Computed values

Crystal & Symmetry & System & Functional & Remark & Result & experiment \\
\hline
cubic Laves phase Pd2Ca & - & at 1.5 GPa & PBE & - & density of states within about 0.2 eV of the Fermi energy 0.573 states/eV per atom & - \\
Ge2Ga2Te5 & P-3m1 & +3% biaxial strain in the (0001) plane & r2SCAN+rVV10 & doubtful & density of states within about 0.2 eV of the Fermi energy 0.323 states/eV per atom; total energy per atom referenced to zero strain 13.52 meV/atom & - \\
CrGe2Se3 & Immm & - & r2SCAN & - & density of states within about 0.2 eV of the Fermi energy 0.248 states/eV per atom; spin polarization ratio near the Fermi energy 99.54 %; maximum local spin moment 3.807 μB & - \\
CuNi3 & I4/mmm & - & revPBE & - & density of states within about 0.2 eV of the Fermi energy 1.180 states/eV per atom; average Fermi velocity 2.209 10⁵ m/s; spin polarization ratio near the Fermi energy -68.59 %; maximum local spin moment 0.552 μB & - \\
Zn3Au & Pm-3m & - & PBE & doubtful & density of states within about 0.2 eV of the Fermi energy 0.270 states/eV per atom & - \\
Pd6MoZr & Pmm2 & - & PBEsol & - & density of states within about 0.2 eV of the Fermi energy 0.698 states/eV per atom & - \\
ordered PtSi0.25Ge0.75 & Pm & +3% biaxial strain in the (001) plane, other dimensions held & PBEsol & - & density of states within about 0.2 eV of the Fermi energy 0.268 states/eV per atom; total energy per atom referenced to zero strain 30.60 meV/atom; half-trace of the in-plane stress tensor (compression negative) 9.630 GPa & - \\
NiCoFe2 & P4/mmm & +0.5% biaxial strain in the (001) plane & PW91 & - & density of states within about 0.2 eV of the Fermi energy 1.024 states/eV per atom; average Fermi velocity 2.993 10⁵ m/s; spin polarization ratio near the Fermi energy -69.78 %; maximum local spin moment 2.663 μB & - \\
corundum-type vanadium(III) oxide & - & - & PBE & doubtful & density of states within about 0.2 eV of the Fermi energy 0.319 states/eV per atom; spin polarization ratio near the Fermi energy 41.68 % & - \\
Pt2Ni2GeSi3 & Pm & +1.6% uniaxial strain along [010] & RPBE & doubtful: the k-mesh, or the interpolation on it, may be too coarse & density of states within about 0.2 eV of the Fermi energy 0.304 states/eV per atom & - \\
NiAs-type beryllium telluride & - & - & PBEsol & - & density of states within about 0.2 eV of the Fermi energy 0.152 states/eV per atom; average Fermi velocity 5.895 10⁵ m/s; G_Hill 22.80 GPa; VRH Young's modulus 62.07 GPa; ΔE relative to the WZ phase 417.4 meV/atom & - \\
ZrHfCN & R3m & - & PBEsol & - & density of states within about 0.2 eV of the Fermi energy 0.238 states/eV per atom; average Fermi velocity 8.528 10⁵ m/s & - \\
Sn2NiAu & P-3m1 & on the lattice of PdNiSn2 & PBE+rVV10L & - & density of states within about 0.2 eV of the Fermi energy 0.403 states/eV per atom; average Fermi velocity 7.933 10⁵ m/s & - \\
Nb2CaBaO6 & P4/mmm & at 10 GPa & LAK & - & density of states within about 0.2 eV of the Fermi energy 0.242 states/eV per atom & - \\
yttrium dialuminide & Fd-3m & - & AM05 & - & density of states within about 0.2 eV of the Fermi energy 0.639 states/eV per atom & - \\
BiGaFe3Mn3 & P-6m2 & -1% uniaxial strain along [0001] & AM05 & - & density of states within about 0.2 eV of the Fermi energy 0.915 states/eV per atom; spin polarization ratio near the Fermi energy 10.99 %; maximum local spin moment 2.155 μB & - \\
WTi & Cmmm & +1.2% shear strain between [010] and [100] & PBEsol & - & density of states within about 0.2 eV of the Fermi energy 1.355 states/eV per atom; average Fermi velocity 4.163 10⁵ m/s; total energy per atom referenced to zero strain 0.533 meV/atom; shear stress τ 0.932 GPa & - \\
MnFe3 & P4/mmm & - & PBEsol & - & density of states within about 0.2 eV of the Fermi energy 1.120 states/eV per atom; average Fermi velocity 2.730 10⁵ m/s; spin polarization ratio near the Fermi energy 47.66 %; maximum local spin moment 2.042 μB & - \\
Sn2Cu5Ag & Amm2 & - & PBE & - & density of states within about 0.2 eV of the Fermi energy 0.270 states/eV per atom & - \\
rutile WO2 & P42/mnm & - & PBE & - & density of states within about 0.2 eV of the Fermi energy 0.262 states/eV per atom & - \\
NbTiHfN3 & P3m1 & - & PBE & - & density of states within about 0.2 eV of the Fermi energy 0.391 states/eV per atom & - \\
PdTi austenite & - & - & WC & - & density of states within about 0.2 eV of the Fermi energy 1.562 states/eV per atom; average Fermi velocity 3.556 10⁵ m/s & - \\
MoW2Si6 & C2/m & - & PBE & doubtful & density of states within about 0.2 eV of the Fermi energy 0.090 states/eV per atom & - \\
L12 FeNi3 & Pm-3m & - & PBEsol & - & density of states within about 0.2 eV of the Fermi energy 0.748 states/eV per atom; average Fermi velocity 3.184 10⁵ m/s; spin polarization ratio near the Fermi energy -59.91 %; G_Hill 108.1 GPa; VRH Young's modulus 279.3 GPa; stiffness matrix element C11 312.6 GPa & C11 = 246 GPa (298 K) \\